Compound  Space group  System  Functional  Remark  Result
MeOH adsorbed on GaN(0001), with three Cl for every four top Ga atoms  -  coverage 0.95 per nm², reacted: its O on 1 Ga, Cl came loose from the slab, and in the surface 6 Ga-Cl bonds opened and 2 Ga-Cl bonds formed  rev-vdW-DF2//r2SCAN+rVV10  not checked against measurements; the slab has an unscreened polarization field; other products may be lower  ΔE_ads, reactive, from the gas phase (exothermic < 0) -0.49 eV
gaseous VCl3(NEt2)⁻  -  triplet, anion of: trichloro(diethylamido)vanadium  ωB97M-V//ωB97X-D3(BJ)  the singlet is spin-contaminated, so the true gap is probably about twice this  ΔE_elec(singlet − triplet) 0.52 eV
cubic ordered Mg₀.₂₅Zn₀.₇₅Se  No. 215  interstitial arsenic (Asᵢ), ordered phase of the alloy  r2SCAN meta-GGA  -  Bader charge of the As atom in charge state +1 0.04 e; Bader charge of the As atom in charge state 0 -0.32 e; Bader charge of the As atom in charge state -1 -0.68 e
hexagonal Ti₂AlN  No. 194  rhenium diffusion via vacancies, substitutional on the Al site, paired with V_Al  RPBE on r2SCAN geometries  not checked against measurements; activation energies built on it missed their lab check  migration energy in the (001) plane 1.03 eV; highest saddle-point energy for solute jumps, relative to the most stable solute–vacancy pair 1.03 eV